InGaZnO₄ (amorphous, 6.9 surface OH per nm²), surface Ga atom (bonded to 4 O, and to C of the adsorbate; 0.9 Å below the adsorbate-free surface's top heavy atom) beside intact adsorbed InCp, coverage 0.86 per nm²; PBEsol ΔSCF on r2SCAN+rVV10 geometries (remark: its lab check passed, but had no case like this; one small patch, and a learned potential made the glass; the surface is metastable, as it has a lower form; partly dissociated, with a bond stretched by over 18%; its calibration, in a metal, may not carry over); EB(Ga 2p3/2) (adsorbate-free surface E_vac = 0, calibrated to one experimental line) 1121.61 eV